First-principles data

formula	space group	system	functional	Seebeck coefficient at 300 K (doping 1e+18 per cm³) [μV/K]	Seebeck coefficient at 300 K (doping 1e+19 per cm³) [μV/K]	Seebeck coefficient at 300 K (doping 1e+20 per cm³) [μV/K]	Seebeck coefficient at 300 K (doping 1e+21 per cm³) [μV/K]
Zn2CdMg2S5	I-4m2, #119	p-type carriers	HSE06+SOC	632	434	240	79
AlPSe2S2	P222, #16	p-type carriers	HSE06+SOC	556	359	176	42